Computed values

TASK predicts that the oxygen vacancy with added hydrogen near the interface between Al$_2$O$_3$ and (001) germanium (a-Al$_2$O$_3$, 0.4 Å from interface 1 = upper Ge(001) surface in contact with Al$_2$O$_3$) (remark: one site in one model; a metastable level in HSE06; includes a wider rearrangement of the stack; its rebonding leaves an atom further out short of a bond; the same calculation in HSE06 missed its lab check) has an energy of the 0/-1 charge transition level above the valence-band maximum of germanium of 0.05 eV.
DFT (r2SCAN) gives a regular Ge-Ge bond with added NH near the interface of nitrided GeO2 on Ge(001) (1.1 Å deep in Ge, measured from interface 2) (remark: one site in one model; one charge is only metastable; a lower structure may be missing; a nearby site is lower; a lower state of another sort isn't counted; its rebonding leaves an atom further out short of a bond; the same calculation in HSE06 missed its lab check) an energy of the +2/+1 charge transition level above the valence-band maximum of germanium of -0.01 eV.